| formula | case | theory | remark | result |
|---|---|---|---|---|
| an antiparallel bilayer of MgCl2 on PtS2 with its upper layer shifted 5/6 of the cell's long diagonal from AbC CbA stacking | sites lettered from the bottom, anions in capitals, strained to a common lattice, AbC AcB is at 1/3 | r²SCAN+rVV10 | not checked against measurements | energy relative to AbC AcB stacking 35.02 meV per unit cell; interlayer spacing between the facing atomic planes 3.480 Å; electrostatic potential step (vacuum above minus below) 90.2 mV |
| heterobilayer of SnSSe atop ZrS2 obtained from AbC CbA stacking by shifting the upper layer 7/12 of the cell's long diagonal, S-Sn-Se from the bottom | lateral sites named A, B, C from below, anions in upper case, cations in lower case, layers strained to a common in-plane lattice, AbC AcB at 1/3 | r²SCAN+rVV10 | not checked against measurements | energy relative to AbC AcB stacking 15.76 meV per unit cell; interlayer spacing between the facing atomic planes 3.133 Å; electrostatic potential step (vacuum above minus below) 291.7 mV |
| monolayer SnSSe on monolayer PtSe2, Se-Sn-S from the bottom, in AbC CbA stacking | anion positions in capital letters, lowest plane first, strained to remove the lattice mismatch | r²SCAN+rVV10 | not checked against measurements | energy relative to AbC AcB stacking 70.73 meV per unit cell; interlayer spacing between the facing atomic planes 3.783 Å; electrostatic potential step (vacuum above minus below) -253.9 mV |
| SnSSe/SnSe2 heterobilayer (SnSSe on top, ordered S-Sn-Se from the bottom) at the midpoint between the AbC AcB and AbC BaC stackings | anion positions in capital letters, lowest plane first, strained to remove the lattice mismatch | DFT (LDA) | not checked against measurements | energy relative to AbC AcB stacking 23.94 meV per unit cell; interlayer spacing between the facing atomic planes 2.885 Å; electrostatic potential step (vacuum above minus below) 184.6 mV |
| MgCl2 layer stacked antiparallel on PtSe2 in the stacking midway between AbC AcB and AbC BaC | anion positions in capital letters, lowest plane first, strained to remove the lattice mismatch | optB86b-vdW | not checked against measurements; sensitive to the choice of valence shells | energy relative to AbC AcB stacking 11.18 meV per unit cell; interlayer spacing between the facing atomic planes 3.270 Å |